First-principles data

r2SCAN+rVV10 predicts that the (100) surface of tetragonal ScNbSi (P4/nmm) (9.6 Å film) has a density of states within about 0.2 eV of the Fermi energy of 1.056 states/eV per atom.

r2SCAN+SOC gives the (110) surface of HfZr2TiN4 (P4mm) (11.2 Å film) a density of states within about 0.2 eV of the Fermi energy of 0.379 states/eV per atom.

HSE06 gives the (0001) surface of rhombohedral V2WMo2 (R-3m) (17.7 Å film) a density of states within about 0.2 eV of the Fermi energy of 0.530 states/eV per atom.

PBEsol predicts that a (110) film of TiRu2Ge (about 8 Å thick, with Pb for the outermost Ge) has a density of states within about 0.2 eV of the Fermi energy of 0.661 states/eV per atom.

r2SCAN+rVV10 gives the (10-10) surface of hexagonal MgCuP (P-62m) (16.3 Å film) a density of states within about 0.2 eV of the Fermi energy of 0.078 states/eV per atom.

PBEsol gives a (110) film of Mg2Rh (about 11 Å thick) a density of states within about 0.2 eV of the Fermi energy of 0.463 states/eV per atom.

PBEsol gives the (10-10) surface of hexagonal MgIrGe (P-62m) (11.4 Å film) a density of states within about 0.2 eV of the Fermi energy of 0.487 states/eV per atom.

r²SCAN predicts that the (101) surface of tetragonal Nb2Si (I4/mcm) (3.9 Å film) has a density of states within about 0.2 eV of the Fermi energy of 0.814 states/eV per atom.

MS1 gives Sc2AsS (R-3m) a density of states within about 0.2 eV of the Fermi energy of 0.356 states/eV per atom and a mean carrier speed at the Fermi energy of 6.496 10⁵ m/s.

PBEsol predicts that the (110) surface of cubic MgPtNiAl (F-43m) (8.5 Å film) has a density of states within about 0.2 eV of the Fermi energy of 0.403 states/eV per atom.

rev-vdW-DF2 gives the (110) surface of tetragonal BaMg (P4/mmm) (12.2 Å film) a density of states within about 0.2 eV of the Fermi energy of 1.057 states/eV per atom.

r²SCAN gives a (100) film of Pd2Zn5 (about 13 Å thick) a density of states within about 0.2 eV of the Fermi energy of 0.344 states/eV per atom.